DFT results

the surface reaction ScI3(ads) + AlH2(ads) → AlH2I(ads) + ScI2(ads) on Al/Sc-terminated Al3Sc(111) was studied in rev-vdW-DF2, where its r(Sc···I) of the scissile bond in the transition structure equals 4.64 angstrom, its I···Al distance in the TS geometry (bond making) equals 2.54 angstrom, its modulus of the imaginary harmonic frequency of the transition structure on a rigid slab equals 43 cm-1, its net charge on the adsorbate at the saddle point (Bader partitioning) equals -0.35 e and its ZPE correction to the forward barrier equals -0.01 eV.